CaZrSb (space group P4/nmm) by r2SCAN+rVV10 → L* 66, redness (a*) -3, CIELAB b* -5, C* 5
Hf3Pt3Zn2 (space group P6_3/mcm) by r²SCAN → L* 79, redness (a*) 0.00, CIELAB b* 4, C* 4
NbRu2Au (space group P4/mmm) by r²SCAN → L* 85, redness (a*) -1, CIELAB b* 1, C* 1
MgPd2Si2 (space group Fmmm) by r²SCAN → L* 84, redness (a*) -4, CIELAB b* 8, C* 9
Zr2NiP (space group P2_1/m) by r²SCAN → L* 71, redness (a*) 4, CIELAB b* -2, C* 5
GdOs2GeSi (space group I4mm) by r²SCAN → L* 69, redness (a*) -2, CIELAB b* 1, C* 2
FeNi2GaN (space group P4/mmm) by r²SCAN → L* 70, redness (a*) 3, CIELAB b* -3, C* 5
Ca3Mg2Pd4 (space group C2/m) by r²SCAN → L* 79, redness (a*) 4, CIELAB b* 10, C* 11
Sr2AuAl3 (space group Fmmm) by r²SCAN → L* 78, redness (a*) 7, CIELAB b* 31, C* 32
CaLaPd5P2 (space group P4/mmm) by r²SCAN → L* 79, redness (a*) 1, CIELAB b* 4, C* 4
ThCu2Ge2 (space group I4/mmm) by r²SCAN → L* 78, redness (a*) -1, CIELAB b* 0.00, C* 1
Y5GaS4 (space group I4/m) by r²SCAN → L* 67, redness (a*) 3, CIELAB b* 7, C* 8
Sr2Ir3CuAs4 (space group P-4m2) by r²SCAN → L* 72, redness (a*) 7, CIELAB b* 9, C* 12
Zr2Co2Au (space group P4/mbm) by r²SCAN → L* 79, redness (a*) -1, CIELAB b* 1, C* 2
YIr2Al3 (space group P6/mmm) by r²SCAN → L* 69, redness (a*) 4, CIELAB b* 5, C* 7
YbMnGe (space group Pnma) by r²SCAN → L* 74, redness (a*) 5, CIELAB b* -1, C* 5
Zr4CuC2N (space group R-3m) by r²SCAN → L* 76, redness (a*) -6, CIELAB b* 6, C* 8
Zr4NiAg (space group P4/mcc) by r²SCAN → L* 81, redness (a*) 4, CIELAB b* 5, C* 7
Cs4KMg3F12 (space group Im-3m) by r²SCAN → L* 20, redness (a*) -1, CIELAB b* -3, C* 3
TaVMn2Ir2Al2 (space group P-4m2) by r²SCAN → L* 81, redness (a*) 2, CIELAB b* -1, C* 2
Ce2Ru2Sn (space group Cmmm) by r²SCAN → L* 80, redness (a*) 3, CIELAB b* 2, C* 3
NbMoC (space group Fdd2) by r²SCAN → L* 78, redness (a*) 1, CIELAB b* 1, C* 1
LaNi2Si3 (space group I4/mmm) by r²SCAN → L* 72, redness (a*) 0.00, CIELAB b* 0.00, C* 1
ScHfNi2Ga4 (space group Amm2) by r²SCAN → L* 76, redness (a*) 3, CIELAB b* 4, C* 5
Sc4Mg (space group I4/m) by r²SCAN → L* 76, redness (a*) 2, CIELAB b* 4, C* 4
Ni2Zn3Ge (space group Fd-3m) by r²SCAN → L* 82, redness (a*) 0.00, CIELAB b* 5, C* 5
delta-plutonium (space group Fm-3m) by r²SCAN → L* 86, redness (a*) 3, CIELAB b* 0.00, C* 3
Ba2AuAs2 (space group C2/m) by r2SCAN+rVV10 → L* 69, redness (a*) 2, CIELAB b* -1, C* 2
La2Ni3As4 (space group P-4m2) by r²SCAN → L* 73, redness (a*) 4, CIELAB b* 6, C* 7
PdSnSe4 (space group P2/m) by r2SCAN+rVV10 → L* 77, redness (a*) 0.00, CIELAB b* 6, C* 6
MgRhZn (space group Imma) by r²SCAN → L* 77, redness (a*) 3, CIELAB b* 7, C* 8
La2IrPd3Ge4 (space group P4mm) by r²SCAN → L* 72, redness (a*) 7, CIELAB b* 9, C* 11